First-principles data

monoclinic zirconia, O vacancy, charge -1, spin 1/2, on the O site with 4 Zr at a mean 2.21 Å, about C1 symmetry, nucleus: Zr with 6 O at 2.03 to 2.32 Å, 3.31 Å from the atom with the most spin; HSE (remark: hardly checked against measurements for such a metal; much of the isotropic part may be the PAW potential's error; the isotropic part is numerically unsure by about 3 MHz; the orbital term is left out, and may be large; the isotropic part lacks core polarization); a_iso(⁹¹Zr): 10.8 MHz
rutile magnesium fluoride, O in an interstitial position; DD-RSH-CAM; nearest-neighbour O–F distance, charge state +2: 1.79 Å; nearest-neighbour O–F distance, charge state +1: 1.32 Å; nearest-neighbour O–F distance, charge state 0: 1.38 Å; nearest-neighbour O–Mg distance, charge state -1: 1.99 Å
CHCHCHCHCCHC* dissociation to CHCCHCHCCHC* + H* at the (10-11) surface of ruthenium; rev-vdW-DF2 (remark: not checked against measurements); reaction energy with each species adsorbed separately: -0.41 eV
clean Si(001)-2×1, strained by −1.5% in its plane, reaction BH3(g) → BH2* + H* (dissociative adsorption) at the two atoms of one dimer (bare Si and bare Si), 2.29 nm² cell; HSE06-D3(BJ)//r2SCAN+rVV10 (remark: r2SCAN+rVV10 missed its lab check on barriers); activation energy from the adsorbed state: 0.08 eV; transition-state energy relative to the separated reactants: -2.03 eV; barrier for the reverse reaction: 0.02 eV
a-SiO2 with a free-OH surface coverage of 1.4 groups/nm², etch step (*O)2SiF2 + HF(g) + HF(g) → (*O)SiF3 + *OH + HF(g) (HF breaking the Si-O back bond, with a second HF as the proton's relay; once the site has reacted with 1 HF), at the Si that starts bonded to F at 1.58, F at 1.58, O at 1.59 and O at 1.60 Å, whose 1.60 Å bond breaks, 1.45 nm² cell; r2SCAN+rVV10 (remark: one patch of a glass that a learned potential made; one site of one small amorphous model; the surface is metastable, as it has a lower form; charges from the smooth valence density); atoms-in-molecules charge on the reacting oxygen atom in the transition structure: -1.57 e; atoms-in-molecules charge on the reacting silicon atom in the transition structure: 3.29 e
freestanding (10-10)-oriented α-Al2O3 (corundum structure, R-3c) film 8 cation layers thick, indexed on a 4.8 × 4.8 × 13.0 Å cell, 2×1 cell, bare, doped with 2 Mg for Al and 1 O vacancy per 123 Å² cell, dopants in the second cation layer; r2SCAN+rVV10 (remark: this method missed its lab check; includes a move of the O vacancy to the surface); segregation energy from the film's middle (negative if favorable): -0.423 eV per Mg
α-titanium silicon carbide, (10-11) top surface, current in that plane and perpendicular to [-12-10], single crystal with fully diffuse surfaces; r2SCAN + a Boltzmann size-effect model (remark: not checked against measurements; its bulk resistivity comes from a calculation that missed its lab check); electrical resistivity as a 5 nm thin film at 295 K: 35.1 micro-ohm cm; electrical resistivity as a 10 nm thin film at 295 K: 29.5 micro-ohm cm; electrical resistivity as a 20 nm thin film at 295 K: 26.5 micro-ohm cm
diamond-cubic germanium in Fd-3m, In in an interstitial position, in the lowest form on its migration path; HSE (remark: a rival form or path lies close; the same calculation in r2SCAN missed its lab check); relaxation volume in charge state +1 with the Fermi level at the valence band maximum: 30.1 Å³; relaxation volume in charge state +1 with the Fermi level at the conduction band minimum: 38.2 Å³
Mo(C6H6) adsorbed on the Mo (321) facet; r2SCAN+rVV10//rev-vdW-DF2 (remark: the same calculation in rev-vdW-DF2 missed its lab check); formation energy relative to Mo(s), CH4(g) and H2(g): 4.87 eV
amorphous InGaZnO_x (In/Ga/Zn molar ratio 4/2/3), O atom (bonded to 1 In, 1 Ga and 2 Zn; 3.80 Å from the defect) at interstitial H (charge +1; as a hydroxyl; nearest metals Ga at 2.4 Å, Zn at 2.5 Å, In at 2.5 Å, Zn at 2.7 Å and In at 2.7 Å); LAK on r2SCAN geometries (remark: such values missed their lab check; a learned potential made the glass); C_Q (e²qQ/h) of ¹⁷O: 2.52 MHz
CHCC* → CCC* + H* on the Al-terminated Al3Ta(110) surface; RPBE//rev-vdW-DF2; intrinsic activation energy of the surface step, from the adsorbed reactant: 1.90 eV
pristine C54-TiSi2(001), MoO2Br2 adsorbed, 1.57 nm² cell; transition-state theory on optB88-vdW//r2SCAN+rVV10 (remark: not checked against measurements; includes a rearrangement of the surface; the slab has a lower form); k_B T² d ln k_des/dT for molecular desorption at 250 °C: 5.40 eV; log10 k_des (k_des in s⁻¹) for desorption of the intact molecule at 150 °C: -45.0; log10 k_des (k_des in s⁻¹) for desorption of the intact molecule at 250 °C: -32.7; log10 k_des (k_des in s⁻¹) for desorption of the intact molecule at 350 °C: -24.4; log10 k_des (k_des in s⁻¹) for desorption of the intact molecule at 450 °C: -18.4
HfO2 with the monoclinic P21/c structure, Ca acceptors on 6.25% of the cation sublattice, O-site vacancies (3.12%) providing charge compensation, clamped to the polar phase's (001) plane at 0% biaxial strain, in its own lowest orientation, one quasi-random Hf30Ca2O62 cell; r2SCAN+rVV10 (remark: not checked against measurements); mean static dielectric constant at fixed strain: 16.8; static permittivity normal to the film at fixed strain, with its long axis along the film's normal and its twofold axis in the film's plane: 14.7; mean electronic dielectric constant: 4.48; lowest principal low-frequency permittivity at constant strain, electronic plus ionic: 14.3; second-largest principal static permittivity at constant strain: 17.8; maximum principal value of the clamped static dielectric tensor (constant strain): 18.3
non-crystalline HfO2 with 6.7 surface OH groups per square nanometer, H2O adsorbed on a full inhibitor layer of (dimethylamino)trimethylsilane (bound by SiMe3(NMe2) + H* → SiC3H9* + C2H7N; 2.5 per nm²), 1.19 nm² cell, gas at 10 Pa; transition-state theory on rev-vdW-DF2//r2SCAN+rVV10 (remark: r2SCAN+rVV10 missed its lab check on layers' densities and losses; one patch of a glass that a learned potential made); common logarithm of the fraction of sites occupied by the intact molecule at equilibrium at 250 °C, disregarding reactions: -4.6
w-indium nitride, Sn-on-In substitution, charge +1, no free-carrier scattering, 1e20 defects/cm³; r2SCAN + T-matrix and Boltzmann transport (remark: this method missed its lab check on dopants that give free carriers); average phonon-defect relaxation rate 1/τ at 0.5 THz, mass mismatch only: 2.3e-05 ns⁻¹; average phonon-defect relaxation rate 1/τ at 1 THz, mass mismatch only: 0.00039 ns⁻¹; average phonon-defect relaxation rate 1/τ at 1.5 THz, mass mismatch only: 0.0023 ns⁻¹; average phonon-defect relaxation rate 1/τ at 2 THz, mass mismatch only: 0.0092 ns⁻¹; average phonon-defect relaxation rate 1/τ at 3 THz, mass mismatch only: 0.10 ns⁻¹; average phonon-defect relaxation rate 1/τ at 4 THz, mass mismatch only: 0.12 ns⁻¹
CO* on Co/Si-terminated CoSi2(110), 1.21 nm² cell; RPBE//rev-vdW-DF2 (remark: not checked against measurements); average adsorption energy per adsorbate at a coverage of 0.8 nm⁻² (negative if bound): -1.39 eV; average adsorption energy per adsorbate at a coverage of 3.3 nm⁻² (negative if bound): -1.41 eV; average adsorption energy per adsorbate at a coverage of 4.9 nm⁻² (negative if bound): -1.43 eV; average adsorption energy per adsorbate at a coverage of 5.8 nm⁻² (negative if bound): -1.28 eV; average adsorption energy per adsorbate at a coverage of 6.6 nm⁻² (negative if bound): -1.18 eV; average adsorption energy per adsorbate at a coverage of 8.2 nm⁻² (negative if bound): -1.02 eV
bare α-Al2O3(0001), Cl atom (in Cl3Hf; bonded to Hf, and to Al of the surface; Cl-Hf 2.67 Å, Cl-surface Al 2.30 Å) of the adsorbed product of the step HfCl4 → HfCl3* + Cl*, coverage 0.73 per nm²; r2SCAN ΔSCF on r2SCAN+rVV10 geometries (remark: its lab check passed, but had no case like this; the product may have lower forms); Cl 2p3/2 BE (vs. E_vac of the adsorbate-free surface, one-point calibration to experiment): 204.19 eV
gas-phase dissociation tBu-amd → (CH3)3CNCNC(CH3)3 + CH3, parent molecule: the neutral radical of the N,N'-di-tert-butylacetamidinato ligand; ωB97M-V//ωB97X-D3(BJ) (remark: not checked against measurements); dissociation energy at 0 K: 0.65 eV
SiClI2* dissociation to SiClI* + I* on Ni-terminated δ-Ni2Si(100) (cell axes ordered b < a < c); r2SCAN+rVV10//rev-vdW-DF2 (remark: the same calculation in rev-vdW-DF2 missed its lab check; a bond is so stretched that an adsorbate may be little more than its pieces; the path may not begin at the reactant's pose; no saddle was found on the path); barrier along the proposed path, relative to the adsorbed reactant: 0.03 eV
the aqueous cleavage of the Ge-O bond of GeF3-OSiH3 (a cluster model of SiGe's oxide) by F⁻, 3 further explicit waters, etchant at 1 mol/L, an alternative to the lowest path found, associative path; ωB97M-V/SMD//B3LYP-D4 (remark: this method missed its lab check; rough, as a constrained structure stands in for a saddle); largest free energy barrier at 25 °C measured from the reactants or any preceding minimum: 41.2 kJ/mol
Ruddlesden-Popper form of Sr4Ti3O10, (001) film at 0% biaxial strain, space group Cmce, the ideal Ruddlesden-Popper cell's axes a ≤ b; LDA (remark: the same calculation in r2SCAN+rVV10 missed its lab check; r2SCAN+rVV10 missed a lab check of how strain shifts anatase's soft mode); soft TO mode frequency for E ∥ a: 73 cm-1; soft phonon frequency for polarization along b: 73 cm-1; soft-mode frequency (E ∥ c): 187 cm-1; Δε_soft/ε_ion along a: 0.21; proportion of the ionic dielectric response along b arising from the soft phonon: 0.21; soft-mode fraction of the ionic dielectric constant along c: 0.30
amorphous InGaZnO_x (In/Ga/Zn molar ratio 3/1/1), O atom (bonded to 1 In and 2 Ga; 3.60 Å from the defect) at interstitial H (charge +1; as a hydroxyl; nearest metals Ga at 2.4 Å, Zn at 2.7 Å, Zn at 2.8 Å, Zn at 2.9 Å and Ga at 3.0 Å); HSE06 on r2SCAN geometries (remark: such values missed their lab check; a learned potential made the glass); C_Q (e²qQ/h) of ¹⁷O: 5.25 MHz
bare TiN(100), reaction RuCp2 → C10H9Ru* + H* (by C-H scission, with the H going to the surface's N; RuCp2 = bis(cyclopentadienyl)ruthenium), 1.16 nm² cell; r2SCAN+rVV10 (remark: not checked against measurements); E(adsorbed products) − E(separated reactants): -0.08 eV
CoCp(CO)2 adsorbed on Co/Si-terminated CoSi(100); r2SCAN+rVV10//rev-vdW-DF2 (remark: the same calculation in rev-vdW-DF2 missed its lab check on binding energies; the slab's lower magnetic state isn't used); harmonic Gibbs free energy of adsorption at 10 Pa and 200 °C: -1.08 eV; harmonic Gibbs free energy of adsorption at 10 Pa and 300 °C: -0.79 eV; harmonic Gibbs free energy of adsorption at 10 Pa and 400 °C: -0.51 eV